DFT (r2SCAN) gives TiSi3O8 (space group C2/m) (remark: doubtful) a mean electron mass of 2.54 electron masses.

LAK gives KLiTa2O6 (space group Pmm2) a mean electron mass of 0.52 electron masses.

DFT (r2SCAN) gives Ta$_3$VS$_{10}$ (space group Amm2) (remark: doubtful) a mean electron mass of 2.14 electron masses.

rev-vdW-DF2 predicts that Ge$_8$SSe$_4$Te$_3$ (space group Pm) (uniaxial ε_[010] = +4.5%, ε$_⊥$ = 0) has a mean electron mass of 0.34 electron masses.